Simulation summary

HSE06 run on Li1 O2 Ta1 in P63/mmc finished: computed smallest direct band-gap energy Eg,dir = 2.71 eV
HSE06 run on α-Ba2P2O7 finished: computed smallest direct band-gap energy Eg,dir = 7.04 eV, computed SOC-corrected band gap = 7.04 eV
HSE06 run on In1 Na3 S3 in C2/c finished: computed smallest direct band-gap energy Eg,dir = 3.36 eV, computed SOC-corrected band gap = 3.35 eV
r2SCAN run on Ba1 Be1 O4 Si1 in P63, non-spin-polarized finished: computed smallest direct band-gap energy Eg,dir = 5.46 eV